- MnPbRb2S4 (space group I-42m): LDA (remark: not the ground state) maximum site-projected spin moment 4.310 Bohr magnetons
- CaF6Re (space group R-3), ε_biax = -2% in the (11-20) plane: HSEsol maximum site-projected spin moment 1.775 Bohr magnetons
- NiO6ScSiY (space group R3): DD-r2SCANH maximum site-projected spin moment 1.737 Bohr magnetons
- CoPt3O6 (space group Cmmm), at 2 GPa: r2SCAN (remark: not the ground state) maximum site-projected spin moment 2.663 Bohr magnetons
- CrMo (space group Fd-3m), in the unit cell of VMo: SCAN maximum site-projected spin moment 0.000 Bohr magnetons
- Rb2MnF4 (space group I4/mmm): r2SCAN (remark: not the ground state) maximum site-projected spin moment 4.421 Bohr magnetons
- CrF6Rb (space group R-3), ε_biax = -3.6% in the (0001) plane: HSE06 maximum site-projected spin moment 0.899 Bohr magnetons, strain energy 4.287 meV/atom, direction-averaged in-plane stress σ_ip (positive for tension) -1.147 GPa
- AlCl6Ru (space group R-3m), [0001] axis strained uniaxially by +1%: HSE06 (remark: not the ground state) maximum site-projected spin moment 0.871 Bohr magnetons
- ordered MnCd0.5Hg0.5S1.5Se0.5 (space group Pm), in the unit cell of Zn2CdHgS3Se: PBEsol maximum site-projected spin moment 4.153 Bohr magnetons
- Bi2LiO6Ru (space group R3): r2SCAN+SOC (remark: not the ground state) maximum site-projected spin moment 1.946 Bohr magnetons, maximum absolute local orbital moment 0.022 Bohr magnetons
- Fe2GaMoN (space group P4/mmm): HSE06 (remark: doubtful) maximum site-projected spin moment 2.590 Bohr magnetons
- Cs2F5Ni (space group P4/mmm): r2SCAN+rVV10 maximum site-projected spin moment 0.835 Bohr magnetons
- Br2ClTi (space group P1): HSE06+D3(BJ) maximum site-projected spin moment 0.906 Bohr magnetons
- NiZrF6 (space group Fm-3m), +0.75% biaxial strain in the (001) plane: AM05 maximum site-projected spin moment 1.705 Bohr magnetons, strain energy 1.368 meV/atom, direction-averaged in-plane stress σ_ip (positive for tension) 1.707 GPa
- MnS (space group I-4m2): MGGAC maximum site-projected spin moment 4.406 Bohr magnetons; vs experimental value: MnS (α, Fm-3m): ordered moment = 5 μB (for Mn, low temperature, neutron diffraction)
- F6MnNi (space group R-3): PBEsol maximum site-projected spin moment 2.582 Bohr magnetons